{"formula": "La3HfAs4", "sg": "Cmmm, No. 65", "xc": "r2SCAN+rVV10", "g(EF) [per eV per atom]": 0.25}
{"formula": "Lu5Si3", "sg": "P63/mcm", "xc": "r2SCAN", "remark": "metallic, and in good metals electrons carry most of the heat", "Pugh's ductility index (B/G)": 1.24, "compressional wave velocity [km/s]": 4.44, "vt [km/s]": 2.76, "mean acoustic wave velocity [km/s]": 3.05, "Debye temperature [K]": 323, "minimum lattice thermal conductivity κ_min [W/(m K)]": 0.70}
{"formula": "LaRuAl3", "sg": "P63/mmc, No. 194", "xc": "r2SCAN", "interband ε2 averaged over 800–2500 nm": 29}
{"formula": "La3Ag2Al4", "sg": "C2/m", "xc": "r2SCAN", "Al–Al nearest-neighbor distance [angstrom]": 2.69, "shortest Ag–Al distance [angstrom]": 2.75, "shortest La–Al distance [angstrom]": 3.14}
{"formula": "MnPt9Cu2", "sg": "P4/mmm, No. 123", "xc": "r2SCAN", "orbital-resolved DOS at EF for Mn 3d (eV⁻¹ per Mn atom)": 0.23, "orbital-resolved DOS at EF for Pt 5d (eV⁻¹ per Pt atom)": 0.83, "orbital-resolved DOS at EF for Cu 3d (eV⁻¹ per Cu atom)": 0.29}
{"formula": "PmPuO4", "sg": "R-3m, No. 166", "xc": "r2SCAN+U", "Pu spin moment magnitude (with SOC, without 4f moments) [μ_B]": 2.73, "net spin magnetic moment with spin-orbit coupling, excluding 4f moments [μB per formula unit]": 2.90}
{"formula": "Mg4Pt2InGe", "sg": "P-6m2", "xc": "r2SCAN", "interband ε2 at 0.5 eV": 18, "interband ε2 at 0.75 eV": 19, "interband ε2 at 1 eV": 29, "interband ε2 at 1.25 eV": 18, "interband ε2 at 1.5 eV": 19, "interband ε2 at 2 eV": 19}
{"formula": "AcCoH6", "sg": "R-3m, No. 166", "xc": "HSE06", "calculated band-gap energy [eV]": 3.59}